a two-atom system of uncharged Mg and Co in free space (lowest unrestricted SCF solution located) was studied in scalar-relativistic ωB97M-V (remark: unlike r2SCAN's), where its net number of unpaired spins (1.6 Å apart) equals 3.